With DD-PBE0 on HSE06 geometries, we obtain for nitrogen substituting for oxygen in wurtzite zinc(II) oxide (charge +1, spin 1, about C1 symmetry, nucleus: Zn with 3 O at 1.93 to 1.96 Å and 1 N at 2.01 Å, 2.01 Å from the atom with the most spin, mean of 2 alike) (remark: this charge is never the stable one; the isotropic part lacks core polarization) a ⁶⁷Zn isotropic hyperfine interaction A<sub>iso</sub> of -18.0 MHz and a Zn-67 anisotropic HFCC A<sub>dip</sub> (A∥ = A<sub>iso</sub> + 2A_dip) of 2.40 MHz.